DFT results

Task: estimate the LAK on r2SCAN geometries result for an O atom (bonded to 3 Ga; 2.96 Å from the defect) at an O vacancy (charge 0; the missing O was bonded to 2 Ga and 1 Zn; nearest metals Zn at 1.3 Å, Ga at 1.5 Å, Ga at 2.9 Å, Ga at 3.2 Å and Ga at 3.3 Å) in amorphous 1:4:1 indium-gallium-zinc oxide (remark: such values missed their lab check; a learned potential made the glass).
Answer: NQCC C_Q for ¹⁷O 5.71 MHz

Task: estimate the r2SCAN result for an O atom (bonded to 3 Ga; 2.78 Å from the defect) at an O vacancy (charge 0; the missing O was bonded to 3 Ga; nearest metals Ga at 1.5 Å, Ga at 1.8 Å, Ga at 2.4 Å, Zn at 3.2 Å and Ga at 3.5 Å) in amorphous Ga-Zn-O with Ga:Zn = 5:1 (remark: such values missed their lab check; a learned potential made the glass).
Answer: NQCC C_Q for ¹⁷O 5.97 MHz and EFG asymmetry parameter η 0.12

Task: estimate the LAK on r2SCAN geometries result for an O atom (bonded to 2 In and 2 Zn; to 3 In and 1 Zn without the defect; 2.24 Å from the defect) at interstitial H (charge -1; as H on metal; nearest metals Zn at 1.7 Å, In at 1.8 Å, In at 2.8 Å, In at 2.8 Å and Ga at 3.4 Å) in amorphous In-Ga-Zn oxide (In:Ga:Zn = 3:1:2) (remark: such values missed their lab check; a learned potential made the glass; usually not the lowest form at this charge; the sign means little, as η is near 1).
Answer: NQCC C_Q for ¹⁷O -1.87 MHz

Q: What does r2SCAN give for an O atom (neighbours In at 2.05 Å (which has 6 O), In at 2.10 Å (5 O), In at 2.10 Å (5 O); 2.07 Å from the defect) at an O vacancy (charge +2; the missing O was bonded to 3 In; nearest metals In at 1.8 Å, In at 2.4 Å, In at 2.5 Å, In at 3.2 Å and In at 3.3 Å) in amorphous In-Ga-Zn oxide (In:Ga:Zn = 10:1:1) (remark: such values missed their lab check; a learned potential made the glass; the sign means little, as η is near 1)?
A: The NQCC C_Q for ¹⁷O is 4.10 MHz and the EFG asymmetry parameter η is 0.82.

Q: What does r2SCAN give for an O atom (bonded to 3 Ga; 3.74 Å from the defect) at interstitial H (charge +1; as a hydroxyl; nearest metals Ga at 2.4 Å, In at 2.8 Å, Ga at 2.8 Å, In at 3.0 Å and Ga at 3.1 Å) in amorphous In-Ga-O with In:Ga = 1:2 (remark: such values missed their lab check; a learned potential made the glass)?
A: The NQCC C_Q for ¹⁷O is 6.04 MHz and the EFG asymmetry parameter η is 0.24.

Task: estimate the LAK on r2SCAN geometries result for an O atom (bonded to 4 In at 2.06 to 2.36 Å) in amorphous In-Ga-O with In:Ga = 2:1 (quenched sample no. 3, free of defects) (remark: such values missed their lab check; a learned potential made the glass).
Answer: NQCC C_Q for ¹⁷O 2.47 MHz

Q: What does LAK on r2SCAN geometries give for an O atom (bonded to 2 In and 2 Zn; 2.64 Å from the defect) at an O vacancy holding one H (charge +1; as H on metal; the missing O was bonded to 2 In and 2 Zn; nearest metals Zn at 1.9 Å, In at 2.0 Å, Zn at 2.3 Å, In at 2.4 Å and Ga at 3.4 Å) in amorphous InGaZnO4 cooled from the melt at 3 K/ps (remark: such values missed their lab check; a learned potential made the glass; the sign means little, as η is near 1)?
A: The NQCC C_Q for ¹⁷O is 1.76 MHz.

Q: What does r2SCAN give for an O atom (bonded to 3 In and 1 Zn; 2.64 Å from the defect) at an O vacancy holding one H (charge +1; as H on metal; the missing O was bonded to 2 In and 2 Zn; nearest metals Zn at 1.7 Å, Zn at 1.8 Å, In at 2.5 Å, In at 2.7 Å and Zn at 3.6 Å) in amorphous In-Ga-Zn oxide (In:Ga:Zn = 3:1:1) (remark: such values missed their lab check; a learned potential made the glass)?
A: The NQCC C_Q for ¹⁷O is 1.61 MHz and the EFG asymmetry parameter η is 0.72.

Q: What does LAK on r2SCAN geometries give for an O atom (bonded to 2 In and 2 Zn; 2.75 Å from the defect) at an O vacancy holding one H (charge +1; as H on metal; the missing O was bonded to 2 In, 1 Ga and 1 Zn; nearest metals Ga at 1.7 Å, In at 2.2 Å, In at 2.5 Å, Zn at 2.5 Å and Ga at 3.2 Å) in amorphous 2:1:3 indium-gallium-zinc oxide (remark: such values missed their lab check; a learned potential made the glass)?
A: The NQCC C_Q for ¹⁷O is 2.21 MHz.

Task: estimate the r2SCAN with semicore states result for an O atom (bonded to 2 In and 2 Zn at 2.06 to 2.20 Å) in amorphous 5:1:6 indium-gallium-zinc oxide (quenched sample no. 5, free of defects) (remark: such values missed their lab check; a learned potential made the glass).
Answer: NQCC C_Q for ¹⁷O 4.96 MHz

Q: What does r2SCAN give for an O atom (bonded to 3 In and 1 Zn; 3.11 Å from the defect) at interstitial H (charge -1; as H on metal; nearest metals In at 1.7 Å, In at 1.8 Å, In at 2.7 Å, Zn at 3.4 Å and Zn at 3.6 Å) in amorphous In-Zn-O with In:Zn = 5:1 (remark: such values missed their lab check; a learned potential made the glass; usually not the lowest form at this charge; the sign means little, as η is near 1)?
A: The NQCC C_Q for ¹⁷O is 1.18 MHz and the EFG asymmetry parameter η is 0.94.

Task: estimate the LAK on r2SCAN geometries result for an O atom (bonded to 3 In and 1 Zn; 3.81 Å from the defect) at an O vacancy holding two H (charge 0; as two H on metals; the missing O was bonded to 4 In; nearest metals In at 1.7 Å, In at 2.4 Å, In at 2.4 Å, In at 2.8 Å and Zn at 3.7 Å) in amorphous In-Zn-O with In:Zn = 2:1 (remark: such values missed their lab check; a learned potential made the glass; includes a lasting rearrangement of the glass).
Answer: NQCC C_Q for ¹⁷O 1.94 MHz